Computed values

## tetragonal Li5Ti8O16 (P-42m, tetragonal)
r²SCAN results
energy above competing phases: 36 meV/atom

## Lu3Au3Sb4 (I-43d), temperature: 600, bands: hse06, carriers: holes, doping: 19
strained cells' levels (r²SCAN, without spin-orbit coupling) results
holes' deformation potential: 0.8 eV

## LiNbO3-type magnesium titanate (R3c, rhombohedral)
r²SCAN results
shear modulus: 90 GPa
Young's modulus: 230 GPa

## tetragonal Zn2AuInSn2Te8 (P-4, tetragonal), temperature: 300
r²SCAN+rVV10 results
lattice thermal conductivity in its best direction at 300 K by the Boltzmann equation in r2SCAN: 1.02 W/(m K)
mean lattice thermal conductivity with one isotope of each element at 300 K by the Boltzmann equation in r2SCAN: 0.95 W/(m K)
share of the heat-carrying phonons' scattering that is by four-phonon collisions at 300 K by the Boltzmann equation in r2SCAN: 18.3 %
free path beyond which half of the heat is carried at 300 K by the Boltzmann equation in r2SCAN: 29.1 nm
lattice thermal conductivity along a at 300 K by the Boltzmann equation in r2SCAN: 1.02 W/(m K)
lattice thermal conductivity along b at 300 K by the Boltzmann equation in r2SCAN: 1.02 W/(m K)

## ScZrCu2 (Fm-3m)
r²SCAN results
density: 6.38 g/cm³
energy above competing phases: 49 meV/atom
cohesive energy: 4.54 eV/atom
states at Fermi level: 1.02 per eV per atom

## Bi3Te4 (R-3m)
the Boltzmann equation for a metal (r²SCAN, scaled by Ziman's formula, with PBEsol's spin-orbit correction) results
phonon-limited resistivity at 77 K by Ziman's formula in r2SCAN, with any correction for spin-orbit coupling: 46.14 μΩ cm

## cubic Y2Pd2O7 (Fd-3m, cubic)
r²SCAN results
volume: 12 Å³/atom

## monoclinic LiCaMgFeO4 (P21/m, monoclinic)
a symmetry test for polarity (on r²SCAN+U+rVV10's structure) results
ideal switching field: 0 MV/cm